Calculated properties

PBE0-D3(BJ) on r2SCAN+rVV10 geometries gives the reaction Si-O + HCl → Si-Cl + H-O of one molecule with one Si-O bond in P2O5-SiO2 glass with an atomic ratio Si:P of 8:1 (model composition Si$_{32}$P$_4$O$_{74}$) (breaking one 1.63 Å bond, chosen for its low saddle-point energy, between an attacked Si with 4 O ligands and a leaving O linking 2 Si at an angle of 127°) (remark: not checked against measurements; the glass is a bond-switching model) an encounter complex energy relative to the infinitely separated molecule and glass of -0.36 eV.
HSE06-D3(BJ)//r2SCAN+rVV10 with a ωB97M-V cluster correction gives the etch step (*Ge)GeF3 + HF(g) → *GeH + GeF4(g) (HF breaking the last Ge-Ge back bond; once the site has reacted with 2 HF) on (2×1) Ge(100) with one hydrogen atom chemisorbed on each atom of the surface dimers (cell area 1.28 nm²) (remark: r2SCAN+rVV10 missed its lab check on barriers; a lower path may exist; may include the relief of strain in an etched pit) a transition-state energy relative to the adsorbed products of 1.43 eV.
HSE06 ΔSCF on r2SCAN+rVV10 geometries gives a C atom (in C13H17HfO; bonded to 3 C and Hf; one of 2 alike) of the adsorbed product of the step Si-H* + Hf(MeCp)2Me(OMe) → Si-Hf(MeCp)2(OMe)* + CH4 on H-covered Si(100)-p(2×1) with all dimers doubly occupied (one H per dimer Si) (coverage 0.85 × 10¹⁴ cm⁻²) (remark: not checked against measurements; the product may have lower forms) a core-level C 1s binding-energy shift (relative to C bonded to 3 C and Hf in gaseous Hf(MeCp)2Me(OMe)) of -0.24 eV.
RPBE on r2SCAN+rVV10 geometries predicts that single W atom on freestanding pristine monolayer InSe (remark: the same calculation in r2SCAN+rVV10 missed its lab check) has a depth of the deepest binding site below the free-atom energy (positive if bound) of 3.10 eV and a saddle-point energy for permeation relative to the free atom of -0.67 eV.